Relaxed structures from a DFT study of interstitial Na at the perfect 60° dislocation in Si (Fd-3m)

They can include metastable forms and reference structures, such as a clean host or a free molecule. Learned potentials proposed many of the starting structures, and made any amorphous part.

The defect in the dipole's cell (NaSi576, net moment 1 μB), relaxed in r2SCAN:
577
Lattice="18.2425 -18.9558 -1.0481 21.6862 18.9558 0.6063 0 0 15.3992" pbc="T T T"
Si 23.802 -0.405 -0.17
Si 17.622 -2.762 -0.06
Si 25.925 0.469 -0.13
Si 19.834 -16.198 0.007
Si 22.114 -15.396 0.02
Si 15.473 -3.599 0.007
Si 22.1 -3.561 -0.031
Si 24.308 -2.74 -0.008
Si 15.499 -15.434 0.063
Si 15.647 -13.083 0.133
Si 22.28 -13.03 0.07
Si 24.551 -12.268 0.112
Si 17.851 -12.249 0.087
Si 17.893 -9.89 0.106
Si 24.595 -9.875 0.109
Si 20.103 -9.084 0.082
Si 13.497 -6.834 0.144
Si 20.047 -6.722 0.051
Si 26.841 -6.652 0.125
Si 15.639 -5.951 0.086
Si 22.258 -5.925 0.051
Si 29.098 -3.312 0.15
Si 11.292 -3.179 0.142
Si 13.542 -9.152 0.173
Si 26.85 -9.077 0.169
Si 29.092 -5.765 0.19
Si 11.342 -9.882 0.34
Si 10.886 -0.931 0.329
Si 31.538 -2.638 0.351
Si 32.239 -0.333 0.435
Si 9.123 -6.141 0.48
Si 38.803 -0.429 0.509
Si 34.515 0.395 0.511
Si 6.907 -6.779 0.602
Si 9.136 -3.855 0.586
Si 34.966 2.728 0.725
Si 4.977 -2.741 0.753
Si 30.804 3.842 0.894
Si 33.032 6.768 0.877
Si 5.427 -0.406 0.966
Si 7.702 0.312 1.036
Si 1.145 0.418 0.971
Si 30.816 6.129 0.998
Si 8.399 2.62 1.132
Si 28.595 9.87 1.138
Si 29.053 0.921 1.192
Si 28.647 3.172 1.343
Si 10.839 3.288 1.341
Si 10.84 5.741 1.296
Si 26.437 6.823 1.336
Si 13.086 9.054 1.316
Si 26.395 9.141 1.306
Si 24.293 13.072 1.346
Si 17.674 5.909 1.433
Si 24.293 5.945 1.398
Si 13.092 6.629 1.36
Si 19.885 6.708 1.431
Si 19.833 9.071 1.399
Si 15.339 9.856 1.373
Si 22.042 9.88 1.375
Si 15.387 12.249 1.37
Si 22.087 12.239 1.392
Si 17.658 13.015 1.41
Si 24.444 15.424 1.415
Si 15.62 2.723 1.496
Si 22.306 2.75 1.546
Si 17.828 3.545 1.516
Si 24.453 3.594 1.484
Si 17.828 15.381 1.461
Si 20.108 16.188 1.472
Si 13.971 -0.459 1.674
Si 20.529 -0.414 1.732
Si 16.11 0.386 1.664
Si 22.703 0.408 1.746
Si 27.189 -0.295 1.778
Si 18.769 -15.396 1.943
Si 18.752 -3.569 1.881
Si 25.542 -3.499 1.947
Si 14.371 -2.809 1.926
Si 20.935 -2.76 1.872
Si 16.537 -16.241 1.966
Si 18.939 -13.037 2.001
Si 21.175 -12.234 1.996
Si 21.223 -9.867 2.006
Si 16.798 -9.098 2.036
Si 23.459 -9.078 2.023
Si 16.736 -6.745 2.012
Si 23.419 -6.699 1.987
Si 18.92 -5.928 1.968
Si 25.653 -5.884 2.025
Si 12.358 -3.908 2.046
Si 27.784 -2.613 2.007
Si 14.586 -12.264 2.066
Si 14.615 -9.927 2.094
Si 27.974 -9.924 2.112
Si 30.229 -6.626 2.138
Si 12.433 -6.19 2.122
Si 32.515 -5.888 2.242
Si 10.238 -9.162 2.303
Si 32.641 -3.503 2.281
Si 34.983 -2.767 2.344
Si 31.193 0.71 2.262
Si 10.226 -6.862 2.365
Si 35.512 -0.44 2.43
Si 5.857 -5.958 2.55
Si 8.116 -2.949 2.546
Si 37.776 0.38 2.45
Si 5.927 -3.631 2.646
Si 33.973 3.611 2.667
Si 10.839 -0.899 2.775
Si 31.768 2.937 2.757
Si 34.066 5.942 2.772
Si 2.188 -0.395 2.895
Si 4.472 0.412 2.935
Si 8.561 -0.667 2.957
Si 4.957 2.746 2.993
Si 29.72 6.83 2.974
Si 29.698 9.134 3.034
Si 7.3 3.467 3.059
Si 7.422 5.858 3.093
Si 27.552 6.057 3.242
Si 9.708 6.597 3.198
Si 11.96 9.897 3.221
Si 25.305 9.94 3.225
Si 12.146 2.622 3.322
Si 14.284 5.873 3.306
Si 16.518 6.688 3.345
Si 23.187 6.734 3.32
Si 16.479 9.067 3.308
Si 23.132 9.088 3.294
Si 18.716 9.856 3.324
Si 18.767 12.223 3.333
Si 25.336 12.267 3.257
Si 21.004 13.029 3.328
Si 25.561 2.804 3.421
Si 14.393 3.49 3.385
Si 27.646 3.733 3.372
Si 21.005 5.918 3.364
Si 21.179 15.389 3.387
Si 23.42 16.225 3.369
Si 12.685 0.303 3.502
Si 18.99 2.747 3.464
Si 21.172 3.56 3.45
Si 17.216 -0.425 3.633
Si 19.379 0.401 3.628
Si 23.923 -0.391 3.688
Si 26.087 0.494 3.696
Si 22.106 -3.554 3.817
Si 17.63 -2.767 3.796
Si 24.321 -2.739 3.84
Si 19.834 -16.194 3.857
Si 15.483 -15.434 3.898
Si 22.111 -15.388 3.869
Si 22.278 -13.024 3.919
Si 17.85 -12.25 3.934
Si 20.104 -9.083 3.929
Si 20.049 -6.719 3.897
Si 15.639 -5.957 3.941
Si 22.262 -5.921 3.898
Si 15.484 -3.603 3.852
Si 11.214 -2.999 3.856
Si 15.641 -13.079 3.97
Si 24.549 -12.263 3.958
Si 17.893 -9.89 3.954
Si 24.595 -9.872 3.957
Si 26.849 -9.076 4.016
Si 13.51 -6.873 4.048
Si 26.839 -6.652 3.971
Si 29.089 -5.767 4.032
Si 29.085 -3.317 3.984
Si 13.546 -9.184 4.052
Si 11.34 -9.905 4.195
Si 31.507 -2.644 4.186
Si 32.081 -0.313 4.197
Si 9.132 -6.095 4.317
Si 34.422 0.405 4.318
Si 6.917 -6.752 4.443
Si 9.128 -3.796 4.411
Si 38.813 -0.435 4.36
Si 5.003 -2.743 4.62
Si 34.942 2.729 4.557
Si 33.023 6.741 4.734
Si 1.133 0.424 4.813
Si 30.813 3.786 4.766
Si 5.528 -0.418 4.857
Si 30.808 6.085 4.859
Si 7.873 0.291 4.974
Si 8.431 2.626 4.993
Si 28.598 9.895 4.982
Si 26.426 6.862 5.133
Si 26.392 9.174 5.127
Si 10.854 3.295 5.2
Si 10.846 5.745 5.151
Si 24.296 5.95 5.24
Si 13.095 6.632 5.211
Si 13.087 9.056 5.166
Si 15.34 9.854 5.224
Si 22.043 9.88 5.227
Si 15.389 12.245 5.221
Si 22.089 12.241 5.245
Si 24.299 13.068 5.208
Si 15.609 2.723 5.344
Si 28.726 2.99 5.319
Si 24.446 3.596 5.329
Si 17.671 5.906 5.285
Si 19.883 6.706 5.285
Si 19.832 9.07 5.251
Si 17.659 13.01 5.26
Si 17.83 15.373 5.308
Si 24.46 15.423 5.28
Si 20.107 16.184 5.32
Si 22.301 2.756 5.388
Si 17.824 3.539 5.367
Si 13.838 -0.504 5.497
Si 16.005 0.375 5.5
Si 20.548 -0.414 5.56
Si 22.711 0.413 5.553
Si 18.757 -3.572 5.734
Si 20.939 -2.76 5.72
Si 27.252 -0.324 5.679
Si 16.525 -16.236 5.808
Si 18.763 -15.398 5.791
Si 21.172 -12.236 5.847
Si 23.415 -6.704 5.836
Si 18.929 -5.929 5.818
Si 12.286 -3.739 5.809
Si 25.538 -3.51 5.797
Si 14.373 -2.812 5.764
Si 18.935 -13.039 5.85
Si 14.604 -12.278 5.921
Si 21.22 -9.869 5.856
Si 16.804 -9.096 5.886
Si 23.458 -9.083 5.873
Si 16.745 -6.741 5.862
Si 12.384 -6.064 5.938
Si 25.65 -5.892 5.875
Si 27.786 -2.644 5.858
Si 14.633 -9.951 5.954
Si 27.974 -9.919 5.961
Si 30.229 -6.62 5.983
Si 10.241 -9.144 6.143
Si 32.515 -5.878 6.087
Si 32.642 -3.489 6.116
Si 10.218 -6.841 6.204
Si 34.984 -2.761 6.185
Si 35.484 -0.429 6.236
Si 31.387 0.655 6.205
Si 37.763 0.385 6.28
Si 5.875 -5.954 6.406
Si 8.177 -2.949 6.42
Si 29.106 0.88 6.374
Si 5.971 -3.622 6.511
Si 34.017 3.62 6.529
Si 31.829 2.937 6.628
Si 34.083 5.947 6.627
Si 2.166 -0.39 6.725
Si 4.431 0.424 6.745
Si 4.956 2.752 6.834
Si 29.712 6.854 6.81
Si 8.762 -0.724 6.915
Si 7.3 3.483 6.899
Si 7.421 5.868 6.938
Si 29.701 9.154 6.874
Si 9.708 6.604 7.046
Si 27.584 3.894 7.133
Si 27.507 6.178 7.058
Si 23.138 9.088 7.144
Si 11.961 9.902 7.07
Si 25.322 9.916 7.085
Si 25.354 12.253 7.113
Si 12.148 2.591 7.181
Si 14.389 3.48 7.238
Si 14.28 5.865 7.158
Si 21.013 5.916 7.214
Si 16.513 6.683 7.196
Si 23.197 6.734 7.17
Si 16.476 9.062 7.158
Si 18.713 9.854 7.175
Si 18.763 12.22 7.183
Si 20.999 13.026 7.179
Si 21.171 15.386 7.235
Si 23.404 16.23 7.211
Si 18.994 2.747 7.313
Si 25.563 2.81 7.255
Si 21.178 3.556 7.302
Si 17.217 -0.42 7.447
Si 12.747 0.276 7.426
Si 23.819 -0.402 7.521
Si 19.393 0.4 7.455
Si 25.953 0.46 7.488
Si 17.622 -2.762 7.639
Si 19.834 -16.198 7.706
Si 22.114 -15.396 7.72
Si 20.048 -6.721 7.75
Si 22.259 -5.924 7.748
Si 15.473 -3.598 7.706
Si 22.101 -3.56 7.666
Si 24.309 -2.739 7.682
Si 15.503 -15.433 7.762
Si 15.649 -13.082 7.831
Si 22.28 -13.029 7.77
Si 24.551 -12.268 7.811
Si 17.853 -12.248 7.786
Si 17.894 -9.889 7.805
Si 24.595 -9.874 7.808
Si 20.104 -9.083 7.781
Si 13.498 -6.833 7.843
Si 26.842 -6.652 7.82
Si 15.639 -5.951 7.786
Si 29.099 -3.312 7.834
Si 11.292 -3.18 7.842
Si 13.543 -9.151 7.872
Si 26.85 -9.077 7.867
Si 29.093 -5.766 7.883
Si 11.343 -9.881 8.039
Si 31.54 -2.643 8.043
Si 10.885 -0.931 8.03
Si 32.267 -0.344 8.104
Si 9.123 -6.141 8.18
Si 38.803 -0.429 8.206
Si 34.533 0.395 8.202
Si 6.907 -6.779 8.301
Si 9.136 -3.855 8.286
Si 34.971 2.731 8.42
Si 4.977 -2.741 8.453
Si 30.805 3.849 8.585
Si 33.034 6.769 8.575
Si 5.426 -0.406 8.666
Si 7.701 0.312 8.736
Si 1.145 0.418 8.669
Si 30.816 6.135 8.695
Si 29.067 0.923 8.814
Si 8.399 2.62 8.832
Si 28.595 9.87 8.838
Si 28.652 3.167 9.039
Si 10.838 3.288 9.041
Si 10.84 5.741 8.995
Si 26.439 6.821 9.034
Si 13.086 9.054 9.013
Si 26.396 9.14 9.006
Si 24.292 13.073 9.046
Si 17.674 5.909 9.132
Si 24.295 5.942 9.095
Si 13.091 6.63 9.059
Si 19.885 6.708 9.131
Si 19.833 9.071 9.099
Si 15.339 9.855 9.072
Si 22.042 9.88 9.075
Si 15.388 12.248 9.067
Si 22.087 12.239 9.093
Si 17.658 13.015 9.11
Si 24.443 15.425 9.115
Si 15.62 2.723 9.196
Si 22.308 2.75 9.243
Si 17.828 3.544 9.215
Si 24.456 3.588 9.176
Si 17.828 15.381 9.157
Si 20.108 16.188 9.172
Si 13.971 -0.46 9.374
Si 20.536 -0.414 9.428
Si 27.171 -0.287 9.431
Si 16.11 0.386 9.364
Si 22.712 0.408 9.436
Si 18.771 -15.394 9.643
Si 18.752 -3.568 9.58
Si 25.527 -3.502 9.643
Si 14.371 -2.81 9.626
Si 20.936 -2.76 9.569
Si 16.54 -16.24 9.665
Si 18.94 -13.036 9.7
Si 21.176 -12.233 9.696
Si 21.223 -9.867 9.705
Si 16.8 -9.096 9.735
Si 23.46 -9.079 9.722
Si 16.737 -6.744 9.711
Si 23.418 -6.7 9.685
Si 18.921 -5.928 9.667
Si 25.653 -5.887 9.721
Si 12.358 -3.908 9.746
Si 27.771 -2.626 9.686
Si 14.59 -12.26 9.765
Si 14.616 -9.924 9.793
Si 27.973 -9.925 9.81
Si 30.231 -6.631 9.828
Si 12.432 -6.19 9.821
Si 32.517 -5.891 9.941
Si 31.261 0.747 9.912
Si 10.237 -9.164 10.003
Si 32.646 -3.507 9.969
Si 34.987 -2.768 10.043
Si 10.226 -6.863 10.065
Si 35.522 -0.442 10.124
Si 37.782 0.381 10.15
Si 5.857 -5.959 10.25
Si 8.116 -2.949 10.246
Si 5.927 -3.631 10.346
Si 33.986 3.62 10.364
Si 10.839 -0.899 10.475
Si 31.776 2.967 10.457
Si 34.069 5.949 10.472
Si 2.186 -0.394 10.595
Si 4.471 0.412 10.635
Si 8.561 -0.667 10.656
Si 4.957 2.746 10.692
Si 29.72 6.83 10.673
Si 29.697 9.133 10.734
Si 7.3 3.467 10.759
Si 7.421 5.857 10.792
Si 27.553 6.052 10.94
Si 9.708 6.596 10.897
Si 11.96 9.893 10.92
Si 25.305 9.939 10.924
Si 12.146 2.622 11.022
Si 14.284 5.873 11.005
Si 16.517 6.687 11.044
Si 23.188 6.731 11.018
Si 16.478 9.066 11.007
Si 23.133 9.086 10.993
Si 18.716 9.856 11.024
Si 18.767 12.223 11.032
Si 25.336 12.266 10.957
Si 21.004 13.029 11.028
Si 25.557 2.803 11.119
Si 14.393 3.49 11.084
Si 21.172 3.559 11.148
Si 27.646 3.725 11.068
Si 21.005 5.917 11.063
Si 21.179 15.389 11.086
Si 23.419 16.226 11.069
Si 12.685 0.303 11.201
Si 18.99 2.747 11.162
Si 17.219 -0.425 11.331
Si 19.382 0.4 11.325
Si 23.916 -0.396 11.385
Si 26.08 0.491 11.392
Si 22.101 -3.556 11.516
Si 17.631 -2.768 11.496
Si 24.316 -2.742 11.541
Na 29.231 -0.428 11.538
Si 19.834 -16.194 11.557
Si 15.492 -15.428 11.599
Si 22.111 -15.388 11.569
Si 22.278 -13.025 11.619
Si 17.852 -12.248 11.634
Si 20.104 -9.082 11.629
Si 20.049 -6.719 11.597
Si 15.638 -5.958 11.641
Si 22.262 -5.922 11.597
Si 15.484 -3.603 11.551
Si 11.214 -3 11.556
Si 15.644 -13.075 11.67
Si 24.548 -12.265 11.658
Si 17.893 -9.889 11.654
Si 24.592 -9.874 11.656
Si 26.847 -9.082 11.716
Si 13.51 -6.874 11.748
Si 26.829 -6.659 11.671
Si 29.087 -5.806 11.734
Si 29.068 -3.367 11.69
Si 13.546 -9.185 11.752
Si 11.339 -9.906 11.895
Si 31.533 -2.651 11.884
Si 32.136 -0.298 11.894
Si 9.132 -6.096 12.017
Si 34.463 0.419 12.023
Si 6.917 -6.753 12.143
Si 9.128 -3.797 12.11
Si 38.812 -0.435 12.062
Si 5.002 -2.743 12.32
Si 34.95 2.744 12.259
Si 33.023 6.74 12.435
Si 1.132 0.425 12.514
Si 30.807 3.784 12.471
Si 5.527 -0.418 12.557
Si 30.806 6.085 12.56
Si 7.872 0.291 12.674
Si 8.431 2.626 12.692
Si 28.598 9.894 12.682
Si 26.426 6.86 12.83
Si 26.392 9.172 12.826
Si 10.854 3.295 12.9
Si 10.846 5.745 12.85
Si 24.296 5.948 12.939
Si 13.095 6.631 12.911
Si 13.087 9.055 12.865
Si 15.34 9.853 12.924
Si 22.043 9.879 12.925
Si 15.39 12.244 12.921
Si 22.089 12.24 12.945
Si 24.299 13.068 12.907
Si 15.609 2.722 13.043
Si 28.718 2.988 13.025
Si 24.443 3.593 13.031
Si 17.671 5.905 12.984
Si 19.884 6.705 12.984
Si 19.832 9.07 12.951
Si 17.659 13.009 12.96
Si 17.831 15.372 13.009
Si 24.46 15.423 12.979
Si 20.107 16.184 13.02
Si 22.298 2.755 13.087
Si 17.824 3.538 13.066
Si 13.839 -0.505 13.197
Si 16.006 0.374 13.198
Si 20.548 -0.415 13.259
Si 22.711 0.413 13.254
Si 18.756 -3.572 13.434
Si 20.939 -2.761 13.421
Si 16.525 -16.235 13.51
Si 18.764 -15.398 13.492
Si 21.173 -12.237 13.547
Si 23.413 -6.705 13.537
Si 18.928 -5.93 13.518
Si 12.286 -3.739 13.509
Si 25.526 -3.513 13.499
Si 14.374 -2.813 13.463
Si 27.183 -0.317 13.458
Si 18.935 -13.039 13.551
Si 14.602 -12.28 13.621
Si 21.219 -9.87 13.556
Si 16.803 -9.097 13.586
Si 23.457 -9.084 13.574
Si 16.744 -6.742 13.562
Si 12.384 -6.064 13.637
Si 25.648 -5.895 13.579
Si 27.774 -2.65 13.577
Si 14.631 -9.953 13.654
Si 27.974 -9.92 13.662
Si 30.232 -6.625 13.694
Si 10.241 -9.145 13.843
Si 32.516 -5.878 13.787
Si 32.646 -3.487 13.83
Si 10.217 -6.842 13.904
Si 34.987 -2.761 13.886
Si 31.367 0.647 13.914
Si 35.484 -0.43 13.952
Si 37.763 0.386 13.983
Si 5.875 -5.954 14.105
Si 8.177 -2.949 14.12
Si 5.971 -3.622 14.21
Si 29.073 0.902 14.159
Si 34.012 3.615 14.233
Si 31.82 2.932 14.331
Si 34.08 5.944 14.328
Si 2.166 -0.39 14.425
Si 4.431 0.424 14.444
Si 4.956 2.752 14.534
Si 29.712 6.851 14.513
Si 8.762 -0.724 14.614
Si 7.3 3.483 14.599
Si 7.42 5.868 14.638
Si 29.7 9.152 14.574
Si 9.708 6.603 14.746
Si 27.575 3.896 14.839
Si 27.505 6.18 14.758
Si 23.138 9.088 14.843
Si 11.961 9.898 14.772
Si 25.322 9.915 14.784
Si 25.354 12.253 14.812
Si 12.149 2.591 14.88
Si 14.39 3.48 14.938
Si 14.28 5.865 14.858
Si 21.013 5.916 14.914
Si 16.514 6.682 14.895
Si 23.196 6.734 14.869
Si 16.476 9.061 14.858
Si 18.713 9.853 14.874
Si 18.764 12.22 14.883
Si 20.999 13.026 14.878
Si 21.171 15.385 14.934
Si 23.404 16.23 14.911
Si 18.993 2.746 15.013
Si 25.554 2.814 14.963
Si 21.177 3.556 15.003
Si 17.217 -0.42 15.146
Si 12.748 0.276 15.125
Si 19.393 0.399 15.155
